Calculated properties

r²SCAN with semicore states run on amorphous InGaZnO4 of low density (5.24 g/cm³), O atom (bonded to 1 In, 1 Ga and 2 Zn at 1.83 to 2.17 Å), defect-free, quenched sample 2 (remark: such values missed their lab check; a learned potential made the glass; the sign means little, as η is near 1) finished: quadrupole coupling C_Q of ¹⁷O = 3.18 MHz